First-principles data

According to transition-state theory on ωB97M-V//r²SCAN+rVV10, the reaction O-[C4H12NSi]* + Mo(NMe2)4 → O-Mo(NMe2)3* + [C4H12NSi]NMe2 (Mo(NMe2)4 = tetrakis(dimethylamido)molybdenum) at a full inhibitor layer of bis(dimethylamino)dimethylsilane (bound by SiMe2(NMe2)2 + H* → SiC4H12N* + C2H7N; 2.1 per nm²) on amorphous SiO$_2$ with 4.1 OH/nm² (1.45 nm² cell, gas at 10 Pa) (remark: not checked against measurements; from a constrained structure, not a true saddle; one patch of a glass that a learned potential made; the slab has a lower form; with estimated vibrations) has a log10 of the forward rate constant from the adsorbed state (s⁻¹) at 250 °C of -16.9.

According to transition-state theory on r²SCAN+rVV10, the reaction O-[C3H9Si]* + MoCl5 → O-MoCl4* + [C3H9Si]Cl at a full inhibitor layer of (dimethylamino)trimethylsilane (bound by SiMe3(NMe2) + H* → SiC3H9* + C2H7N; 2.8 per nm²) on hydroxylated wz-ZnO(0001) slab with a bridging OH surface density of 5.6 nm⁻² (1.44 nm² cell, gas at 10 Pa) (remark: not checked against measurements; a surface atom is drawn up, over an unknown barrier; from a constrained structure, not a true saddle; may be too low, as electrons probably enter the slab's coarsely sampled conduction band; other bonds change too; the polar slab has an unscreened field; the top may be a constrained point on the way into the layer; with estimated vibrations) has a k$_B$ T² d ln k/dT for the reaction from the adsorbed state at 400 °C of 1.20 eV, a base-10 logarithm of the Arrhenius A factor for reaction from the adsorbed precursor state in s⁻¹ at 400 °C of 11.4, a log10 of the forward rate constant from the adsorbed state (s⁻¹) at 400 °C of 2.3, a log10(k$_{rev}$/s⁻¹) at 400 °C of -8.9 and a log10 γ (γ = reaction probability per collision) at 400 °C of -11.7.

At the transition-state theory on rev-vdW-DF2//r²SCAN+rVV10 level, (cyclopentadienyl)tris(dimethylamido)hafnium adsorbed on Ru(0001), with a quarter layer of O in hcp hollows (2×2) (1.01 nm² cell, gas at 10 Pa) (remark: not checked against measurements; crowded by its periodic images; the adsorbed molecule has a nearly broken bond) shows a log10 θ$_{mol}$,eq (fractional, non-reactive) at 250 °C of -2.1.

At the transition-state theory on r²SCAN+rVV10 level, trimethylindium adsorbed on a full inhibitor layer of butanethiol (bound by BuSH → C4H9S* + ½ H2; 5.6 per nm²) on clean (100)-oriented TiN surface (1.78 nm² cell, gas at 10 Pa) (remark: not checked against measurements; its electronic state is in doubt; the reference layer relaxed to a lower form; with estimated vibrations) shows a log10 θ$_{mol}$,eq (fractional, non-reactive) at 250 °C of -9.1.

At the transition-state theory on rev-vdW-DF2//r²SCAN+rVV10 level, the reaction MoCl5 → MoCl4* + Cl* at a full inhibitor layer of butanethiol (bound by BuSH → C4H9S* + ½ H2; 5.3 per nm²), less one molecule per cell, on W(110), with half a layer of O in threefold hollows (2×1) (1.70 nm² cell, gas at 10 Pa) (remark: not checked against measurements; an unconfirmed saddle; each molecule is taken to wait as the bound ion; the adsorbed precursor is ionized, so this holds only at about one per cell; the reference layer relaxed to a lower form; with estimated vibrations) shows a log10 of the forward rate constant from the adsorbed state (s⁻¹) at 400 °C of 5.9.

According to HSE06-D3(BJ)//r²SCAN+rVV10, the reaction C4H11O3Si* + H2O → Si(nBu)(OH)3 + OH* at a full inhibitor layer of butyltrihydroxysilane (bound by Si(nBu)(OH)3 + OH* → SiC4H11O3* + H2O; 4.2 per nm²) on amorphous HfO$_2$ with 6.7 OH/nm² (1.19 nm² cell) (remark: r2SCAN+rVV10 missed its lab check on layers' densities and losses; a higher saddle may lie on the way; a lower path may exist; one patch of a glass that a learned potential made; the reference surface relaxed to a lower form) has an E$_a$ from the adsorbed state of 1.12 eV and a transition-state level, with the zero of energy at the separated reactants of 0.37 eV.

At the transition-state theory on optB88-vdW//r²SCAN+rVV10 level, the reaction O-H* + MoCp2H2 → O-MoH2(C5H5)* + CpH (MoCp2H2 = bis(cyclopentadienyl)dihydridomolybdenum) on amorphous Ta$_2$O$_5$ with 4.7 OH/nm² (1.27 nm² cell, gas at 10 Pa) (remark: r2SCAN+rVV10 missed its lab check on sticking probabilities; one patch of a glass that a learned potential made; the slab has a lower form; with estimated vibrations) shows a log10 of the forward rate constant from the adsorbed state (s⁻¹) at 250 °C of -5.9.

At the transition-state theory on r²SCAN+rVV10 level, bis(acetylacetonato)dicarbonylruthenium adsorbed on a full inhibitor layer of butanethiol (bound by BuSH → C4H9S* + ½ H2; 6.1 per nm²), less one molecule per cell, on clean (111) facet of Cu (1.48 nm² cell) (remark: not checked against measurements; with estimated vibrations) shows an activation energy for molecular desorption from the Arrhenius equation at 250 °C of 0.80 eV, a log10 of the prefactor of molecular desorption in s⁻¹ at 250 °C of 18.7, a log10 of the first-order rate constant for molecular desorption in s⁻¹ at 150 °C of 9.2, a log10 of the first-order rate constant for molecular desorption in s⁻¹ at 250 °C of 11.0 and a log10 of the first-order rate constant for molecular desorption in s⁻¹ at 350 °C of 12.2.

At the optB88-vdW//r²SCAN+rVV10 level, the reaction Si-H* + Si3H8 → Si-SiH2(SiH3)* + SiH4 on hydrogen-terminated silicon (110) surface with one H atom on each topmost Si (1.25 nm² cell) (remark: not checked against measurements) shows a final-state energy with products adsorbed, relative to reactants at infinite separation of -0.59 eV, a reaction energy from the separated reactants to the separated products of -0.33 eV and a product desorption energy of 0.26 eV.

At the r²SCAN+rVV10 level, the reaction O-H* + Ru(cymene)(chd) → O-Ru(chd)(cymene·H)* (Ru(cymene)(chd) = (1,3-cyclohexadiene)(p-cymene)ruthenium) on hydroxylated ZrO$_2$($\bar{1}$11) in the monoclinic phase, with 4.5 bridging OH/nm² (1.33 nm² cell) (remark: not checked against measurements) shows a final-state energy with products adsorbed, relative to reactants at infinite separation of 0.08 eV.

At the transition-state theory on HSE06-D3(BJ)//r²SCAN+rVV10 level, MoCl5 adsorbed on a full inhibitor layer of 3-hexyne (bound by hexyne + H* → C6H11*; 2.8 per nm²) on wurtzite CoO(0001) with 5.7 bridging OH per nm² (a model of cobalt's native oxide) (1.40 nm² cell, gas at 10 Pa) (remark: not checked against measurements; its electronic state is in doubt; the adsorbed precursor is ionized, so this holds only at about one per cell; with estimated vibrations) shows a log10 θ$_{mol}$,eq (fractional, non-reactive) at 400 °C of -9.0.